According to r2SCAN, GeCl [R-3m] has a formation enthalpy of -0.6 eV atom⁻¹.

At the r2SCAN level, a (001)-oriented In5Ru2Zr4 surface [P2/m, #10] shows a WF of 4.0 eV.